## solid In2(C6H14NO)2(Me)4 (C6H14NO has SMILES CNCC(C)(C)C[O-]), molecular crystal, space group P21/c, 2 formula units per primitive cell, hypothetical packing copied from the Al analogue
rev-vdW-DF2 results
shortest intermolecular In-C contact: 4.29 Å

## solid In(dmap)2(Me), molecular crystal, space group P-1, 2 formula units per primitive cell, hypothetical packing copied from the Ga analogue
rev-vdW-DF2 results
shortest intermolecular In-C contact: 4.28 Å